DFT results

crystal; case; method; median free path of the heat carriers [nm]; v_median of heat-carrying phonons [km s⁻¹]; τ_median of heat-conducting phonons [ps]
2H-AgFeO₂; at T = 300 K; r²SCAN+U; 56; 3.6; 14